DFT results

GGA-PBE predicts that B substituting for Sn in Mg2SnGeO6 (space group R3) (1 in 4) has a net spin magnetisation per cell of 0.999 μB and a maximum site-projected spin moment of 0.216 μB. GGA-PBE gives scandium-site titanium (site 3 of 3) in monoclinic ordered Sc<sub>0.5</sub>Al<sub>0.5</sub>N (space group Cm, monoclinic) (1/6 substitution) (remark: doubtful: the moment doesn't fit the electron count, so bands are partly filled on this k-mesh) a net spin magnetisation per cell of 0.889 μB and a maximum site-projected spin moment of 0.311 μB. GGA-PBEsol predicts that a Vac_Na× center (site 2 of 2) in Na₄SeSO₈ (space group F222, No. 22) (supercell of 28 atoms) has a net spin magnetisation per cell of 1 μB and a maximum site-projected spin moment of 0.109 μB. HSEsol gives arsenic-site oxygen (next to 4 Al) in trigonal GaAlAsSb (space group P3m1, trigonal) (doped with 25% oxygen) (remark: doubtful) a net spin magnetisation per cell of 0.121 μB and a maximum site-projected spin moment of 0.016 μB. revPBE predicts that a neutral phosphorus self-interstitial in trigonal Ga<sub>4</sub>Al<sub>2</sub>N<sub>3</sub>P<sub>3</sub> (space group P3m1, trigonal) (cell size N<sub>atoms</sub> = 36) (remark: doubtful: the moment doesn't fit the electron count, so bands are partly filled on this k-mesh) has a net spin magnetisation per cell of 0.817 μB and a maximum site-projected spin moment of 0.147 μB. GGA-PBE predicts that copper-site cobalt (site 2 of 2) in orthorhombic KCu<sub>2</sub>VSe<sub>4</sub> (space group Ama2, orthorhombic) (doped with 12.5% cobalt) has a net spin magnetisation per cell of 1.999 μB and a maximum site-projected spin moment of 1.629 μB. r²SCAN predicts that neutral interstitial lithium in trigonal SnGe<sub>3</sub>Si<sub>8</sub> (space group P3m1, trigonal) (cell size N<sub>atoms</sub> = 36) (remark: doubtful) has a net spin magnetisation per cell of 0.371 μB and a maximum site-projected spin moment of 0.009 μB. RPBE gives germanium-site gallium in tetragonal ordered Ge<sub>0.5</sub>Si<sub>0.5</sub>S<sub>2</sub> (space group I-4, tetragonal) (1/5 substitution) (remark: doubtful: the moment doesn't fit the electron count, so bands are partly filled on this k-mesh) a net spin magnetisation per cell of 0.762 μB and a maximum site-projected spin moment of 0.063 μB. GGA-PBEsol predicts that sulfur-site phosphorus in rhombohedral calcium sulfide (CaS) (space group R-3m, rhombohedral) (+1.2% (111) epitaxial strain, dopant fraction 1/16) has a net spin magnetisation per cell of 1 μB and a maximum site-projected spin moment of 0.550 μB. PBE0 predicts that a neutral Li vacancy (site 4 of 4) in Li4Co3OF8 (space group Cm) (48-atom cell) (remark: doubtful) has a net spin magnetisation per cell of 28 μB. GGA-PBE gives bismuth-site lead in alpha-bismuth ferrite (1/6 substitution) a net spin magnetisation per cell of 1.002 μB and a maximum site-projected spin moment of 3.697 μB. GGA-PBE predicts that N substituting for O (site 2 of 3) in Ta2O5 (space group Cmmm) (5% N) has a net spin magnetisation per cell of 1 μB and a maximum site-projected spin moment of 0.515 μB. HSE gives a neutral Li interstitial in beta-Sn3N4 (space group P63/m) (28-atom cell) (remark: doubtful) a net spin magnetisation per cell of 0.000 μB and a maximum site-projected spin moment of 0.000 μB. GGA-PBE gives a neutral As vacancy (next to 1 Ga and 3 In) in InGaAsSb (space group P3m1) (32-atom cell) (remark: doubtful: the moment doesn't fit the electron count, so bands are partly filled on this k-mesh) a net spin magnetisation per cell of 0.556 μB and a maximum site-projected spin moment of 0.053 μB. PBEsol+D3 gives a neutral vacant magnesium site (site 2 of 2) in orthorhombic ordered Mg<sub>0.75</sub>Zn<sub>0.25</sub>O (space group Cmmm, orthorhombic) (cell size N<sub>atoms</sub> = 32) a net spin magnetisation per cell of 2 μB and a maximum site-projected spin moment of 0.258 μB. r2SCAN+rVV10 predicts that Bi substituting for Sn in dolomite-type SrB2SnO6 (space group R-3) (1 in 4) has a net spin magnetisation per cell of 1 μB and a maximum site-projected spin moment of 0.132 μB. GGA-PBEsol predicts that In substituting for Ge in Sn2GeSiO8 (space group P2) (1 in 4) has a net spin magnetisation per cell of 1 μB and a maximum site-projected spin moment of 0.090 μB. r²SCAN predicts that a neutral vacant oxygen site in tetragonal magnesium chromite (MgCr<sub>2</sub>O<sub>4</sub>) (space group I4<sub>1</sub>/amd, tetragonal) (cell size N<sub>atoms</sub> = 28) has a net spin magnetisation per cell of 0.000 μB and a maximum site-projected spin moment of 3.034 μB. PBE+D3(BJ) predicts that selenium-site antimony in hexagonal ordered AlSe<sub>0.5</sub>S<sub>0.5</sub> (space group P-6m2, hexagonal) (-2.25% (0001) epitaxial strain, dopant fraction 1/8) (remark: doubtful: the moment doesn't fit the electron count, so bands are partly filled on this k-mesh) has a net spin magnetisation per cell of 0.556 μB and a maximum site-projected spin moment of 0.146 μB. GGA-PBE predicts that oxygen-site nitrogen (site 1 of 6) in orthorhombic ordered Hf<sub>0.25</sub>Zr<sub>0.75</sub>O<sub>2</sub> (space group Amm2, orthorhombic) (doped with 6.25% nitrogen) has a net spin magnetisation per cell of 1 μB and a maximum site-projected spin moment of 0.520 μB. GGA-PBEsol gives a neutral vacant nitrogen site in zinc-blende gallium nitride (cell size N<sub>atoms</sub> = 32) (remark: doubtful) a net spin magnetisation per cell of 0.398 μB and a maximum site-projected spin moment of 0.009 μB. GGA-PBE gives a neutral vacant scandium site (site 2 of 3) in monoclinic Sc<sub>5</sub>InN<sub>6</sub> (space group P2/m, monoclinic) (cell size N<sub>atoms</sub> = 24) (remark: doubtful: the moment doesn't fit the electron count, so bands are partly filled on this k-mesh) a net spin magnetisation per cell of 0.770 μB and a maximum site-projected spin moment of 0.240 μB. GGA-PBEsol gives a neutral vacant gallium site in tetragonal In<sub>2</sub>GaAlN<sub>4</sub> (space group I-42m, tetragonal) (cell size N<sub>atoms</sub> = 32) a net spin magnetisation per cell of 0.998 μB and a maximum site-projected spin moment of 0.170 μB. PBEsol+D3(BJ) gives Hg substituting for Li in LiF (space group I4/mmm) (under +0.5% of biaxial strain in the (001) plane, 1 in 16) a net spin magnetisation per cell of 0.999 μB and a maximum site-projected spin moment of 0.407 μB. LDA gives Co substituting for Cu in Cu3Sn (space group P63/mmc) (16.7% Co) (remark: doubtful) a net spin magnetisation per cell of 0.005 μB and a maximum site-projected spin moment of 0.005 μB. mBJ predicts that germanium-site boron (site 1 of 2) in orthorhombic ordered Si<sub>0.25</sub>Ge<sub>0.75</sub>O<sub>2</sub> (space group Immm, orthorhombic) (doped with 16.7% boron) has a net spin magnetisation per cell of 1 μB and a maximum site-projected spin moment of 0.444 μB. GGA-PBEsol predicts that silicon-site bismuth in monoclinic YScSi<sub>2</sub>O<sub>7</sub> (space group C2, monoclinic) (1/6 substitution) has a net spin magnetisation per cell of 1 μB and a maximum site-projected spin moment of 0.305 μB. r2SCAN+D3(BJ) gives S substituting for N in AgNO2 (space group Imm2) (1 in 8) a net spin magnetisation per cell of 1 μB and a maximum site-projected spin moment of 0.136 μB. RPBE predicts that nitrogen-site carbon (site 3 of 4) in monoclinic Y<sub>6</sub>InAlN<sub>8</sub> (space group C2/m, monoclinic) (doped with 12.5% carbon) has a net spin magnetisation per cell of 0.993 μB and a maximum site-projected spin moment of 0.480 μB. HSEsol gives germanium-site bismuth (3-fold site) in trigonal SnSi<sub>2</sub>CGe<sub>2</sub> (space group P3m1, trigonal) ((0001) biaxial strain ε<sub>∥</sub> = -2% (ordered-cell indexing), 1 of 8 sublattice sites) (remark: doubtful) a net spin magnetisation per cell of 0.000 μB and a maximum site-projected spin moment of 0.000 μB. r2SCAN+rVV10 predicts that lithium-site magnesium in cubic cesium lithium molybdate (1/4 substitution) (remark: doubtful) has a net spin magnetisation per cell of 1 μB. TPSS gives Sb substituting for Te (7-fold site) in Na6MnTe4 (space group P63mc) (12.5% Sb) a net spin magnetisation per cell of 9 μB and a maximum site-projected spin moment of 4.164 μB.